First-principles data

crystal & case & theory & remark & result \\
\hline
H–Si(110) (every top-layer Si singly H-terminated) & MoCl5 adsorbed, 1.25 nm² periodic slab, gas held at 10 Pa & transition-state theory on HSE06-D3(BJ)//r²SCAN+rVV10 & not checked against measurements; its electronic state is in doubt & log10 of the equilibrium fractional coverage by the intact molecule at 250 °C, ignoring reactions -7.6 \\
a-HfO$_{2}$ with an OH site density of 6.7 sites/nm² & trimethylgallium adsorbed on a full inhibitor layer of butanethiol (bound by BuSH + OH* → C4H9S* + H2O; 3.3 per nm²), 1.19 nm² periodic slab, gas held at 10 Pa & transition-state theory on ωB97M-V//r²SCAN+rVV10 & not checked against measurements; one patch of a glass that a learned potential made; with estimated vibrations & log10 of the equilibrium fractional coverage by the intact molecule at 250 °C, ignoring reactions -6.4 \\
clean TiN(100) & reaction RuO4 → RuO3* + O* at a full inhibitor layer of methanesulfonic acid (bound by MeSO3H → CH3SO3* + ½ H2; 5.6 per nm²), 1.78 nm² periodic slab, gas held at 10 Pa & transition-state theory on optB88-vdW//r²SCAN+rVV10 & not checked against measurements; from a constrained structure, not a true saddle; its electronic state is in doubt; the adsorbed precursor is ionized, so this holds only at about one per cell; with estimated vibrations & log10 of the first-order rate constant for reaction of the adsorbed species, in s⁻¹, at 250 °C -30.4 \\
bare Cu(111) surface & reaction Mo(PhEt)2 → MoC8H10* + C8H10* (Mo(PhEt)2 = bis(ethylbenzene)molybdenum), simulation cell cross-section 1.48 nm² & r²SCAN+rVV10 & this method missed its lab check on barriers; a structure isn't fully relaxed; the path was followed in a higher electronic state; the saddle may be that of another motion & transition-state energy referenced to the reactants at infinite separation -0.16 eV \\
amorphous SiO2 with 4.1 OH per nm² & reaction Mo(MeCp)(CO)2(NO) → Mo(MeCp)(CO)(NO)* + CO (Mo(MeCp)(CO)2(NO) = dicarbonyl(methylcyclopentadienyl)(nitrosyl)molybdenum) at a full inhibitor layer of acetic acid (bound by AcOH + OH* → C2H3O2* + H2O; 3.4 per nm²), less one molecule per cell,, 1.45 nm² cell & r²SCAN+rVV10 & not checked against measurements; one patch of a glass that a learned potential made; the slab has a lower form & reaction energy from the separated reactants to the adsorbed products 1.03 eV; reaction energy including product desorption, relative to the separated reactants 1.11 eV \\
O-precovered W(110) (θ = 0.5 ML, threefold hollows, 2×1 structure) & bis(ethylcyclopentadienyl)ruthenium adsorbed on a full inhibitor layer of (dimethylamino)trimethylsilane (bound by SiMe3(NMe2) → SiC3H9* + C2H6N*; 1.2 per nm²), simulation cell cross-section 1.70 nm² & transition-state theory on rev-vdW-DF2//r²SCAN+rVV10 & not checked against measurements; with estimated vibrations & Arrhenius parameter E$_{a}$ of molecular desorption at 250 °C 0.83 eV; common logarithm of k$_{des}$ in s⁻¹ for the molecularly adsorbed species leaving intact at 150 °C 8.4; common logarithm of k$_{des}$ in s⁻¹ for the molecularly adsorbed species leaving intact at 250 °C 10.3; common logarithm of k$_{des}$ in s⁻¹ for the molecularly adsorbed species leaving intact at 350 °C 11.6 \\
bare Co(0001) surface & reaction C6H9* + H2 → hexyne + H* at a full inhibitor layer of 3-hexyne (bound by hexyne → C6H9* + ½ H2; 3.4 per nm²), 1.47 nm² periodic slab, gas held at 10 Pa & transition-state theory on r²SCAN+rVV10 & this method missed its lab check on layers' densities and losses; a higher saddle may lie on the way; a lower path may exist & log10 of the pre-exponential factor for the reaction from the adsorbed state in s⁻¹ at 250 °C 9.0; log10 of the first-order rate constant for reaction of the adsorbed species, in s⁻¹, at 250 °C 11.5; base-10 logarithm of the reverse rate coefficient in s⁻¹ at 250 °C 7.6; log10 of the reaction probability per surface collision at 250 °C -5.6 \\
amorphous Al2O3 with 7.2 OH per nm² & bis(acetylacetonato)dioxomolybdenum adsorbed on a full inhibitor layer of acetic acid (bound by AcOH + OH* → C2H3O2* + H2O; 5.4 per nm²), less one molecule per cell,, 1.11 nm² cell, gas at 10 Pa & transition-state theory on HSE06-D3(BJ)//r²SCAN+rVV10 & not checked against measurements; one patch of a glass that a learned potential made; the reference layer relaxed to a lower form; the slab has a lower form; with estimated vibrations & log10 of the equilibrium fractional coverage by the intact molecule at 250 °C, ignoring reactions -3.9 \\
bare Ru(0001) & reaction Hf(NMe2)4 → C8H23HfN4* + H* (by C-H scission; Hf(NMe2)4 = tetrakis(dimethylamido)hafnium) at a full inhibitor layer of CF3C2H4SH (bound by CF3C2H4SH → C3H4SF3* + ½ H2; 5.7 per nm²), 1.57 nm² cell & rev-vdW-DF2//r²SCAN+rVV10 & not checked against measurements; a surface atom is drawn up, over an unknown barrier; from a constrained structure, not a true saddle & transition-state energy referenced to the reactants at infinite separation 5.39 eV; activation barrier from the adsorbed state 5.84 eV; ΔE‡ shift of the TS level by the inhibitor (inhibited − uninhibited, best site on each) 8.23 eV \\
pristine TiN(100) compared to amorphous Si$_{3}$N$_{4}$ bearing NH$_{2}$ (4.3 nm⁻²) and NH (4.3 nm⁻²) & initial uptake of bis(N,N'-diisopropylacetamidinato)manganese with no inhibitor, precursor partial pressure 10 Pa & transition-state theory on rev-vdW-DF2//r²SCAN+rVV10 (no better than guessing on published processes) & this method missed its lab check on sticking probabilities; first steps on ideal surfaces, not a film's selectivity; one patch of a glass that a learned potential made; the limits are for a further step that takes 1 s or no time; the slab has a lower form; this approach missed its lab check on selectivity; uptake on Si3N4 may be too high; uptake on TiN(100) may be too high & lower limit of lg(r_TiN(100)/r_Si$_{3}$N$_{4}$) at 350 °C 0.4; upper limit of the common logarithm of the ratio of the uptake rate on the (100) surface of TiN to that on Si$_{3}$N$_{4}$ at 350 °C 2.1 \\
amorphous Si$_{3}$N$_{4}$ with surface densities of 4.3 NH$_{2}$ and 4.3 NH per nm² & tricarbonyl(trimethylenemethane)ruthenium adsorbed on a full inhibitor layer of phenol (bound by phenol → C6H5O* + H*; 1.7 per nm²), simulation cell cross-section 1.16 nm² & ωB97M-V//r²SCAN+rVV10 & not checked against measurements; one patch of a glass that a learned potential made; the slab has a lower form & E$_{ads}$ of the molecule (negative = bound) -0.84 eV \\
amorphous MoO$_{3}$ surface bearing 4.1 OH groups per square nanometer, a model of the native oxide on Mo metal & reaction O-[C4H12NSi]* + Hf(NMe2)4 → O-Hf(NMe2)3* + [C4H12NSi]NMe2 (Hf(NMe2)4 = tetrakis(dimethylamido)hafnium) at a full inhibitor layer of bis(dimethylamino)dimethylsilane (bound by SiMe2(NMe2)2 + H* → SiC4H12N* + C2H7N; 2.0 per nm²), less one molecule per cell,, simulation cell cross-section 1.46 nm² & rev-vdW-DF2//r²SCAN+rVV10 & not checked against measurements; its electronic state is in doubt; may be too low, as electrons probably enter the slab's coarsely sampled conduction band; one patch of a glass that a learned potential made & reaction energy from the separated reactants to the adsorbed products -0.91 eV \\